Simulation summary

w-aluminum nitride, Cd_Al center, charge +1, spin 1, about C1 symmetry, nucleus: Al with 4 N at 1.87 to 1.91 Å, 1.91 Å from the atom with the most spin by DD-PBE0 on HSE06 geometries (remark: the isotropic part lacks core polarization) -> isotropic hyperfine parameter a for ²⁷Al -11.1 MHz, ²⁷Al dipolar hyperfine coupling b (A∥ = a_iso + 2b) 0.48 MHz
sapphire (alumina), Y_Al-O_i pair, charge +1, spin 1/2, about C1 symmetry, nucleus: Al with 6 O at 1.79 to 2.09 Å, 2.71 Å from the atom with the most spin by DD-PBE0 on HSE06 geometries (remark: the isotropic part lacks core polarization) -> isotropic hyperfine parameter a for ²⁷Al 0.87 MHz, ²⁷Al dipolar hyperfine coupling b (A∥ = a_iso + 2b) 1.40 MHz